Compound & Case & Method & Remark & Result \\
\hline
superlattice of alternating (111) layers of rock-salt MgO and BeO & 3/1 cation-layer stacking, stress-free, C2/m symmetry, apc ≤ bpc ≤ cpc & DFT-PBEsol & the same calculation in PBEsol on the r2SCAN+rVV10 structure missed its lab check; the rock-salt cell is probably only metastable & ion-clamped dielectric constant in the a direction 3.15; ion-clamped dielectric constant along b 3.18; c-axis electronic dielectric constant 3.18 \\
aqueous conversion of [Ce(C2HO4)(H2O)7]²⁺ (capped square antiprismatic, doublet, ligand bound by 2 carboxyl O, protonated at carboxyl O) to [Ce(C2HO4)(H2O)8]²⁺ (capped square antiprismatic, doublet, ligand bound by 1 carboxyl O, protonated at carboxyl O) & balanced by liquid water; ligand, in any protonation state: oxalate & ωB97M-V/SMD//B3LYP-D4 with 12 explicit outer waters and a learned potential's vibrations & not checked against measurements; unsure by about 10 kJ/mol & standard-state Gibbs free energy change (25 °C) 2.0 kJ/mol \\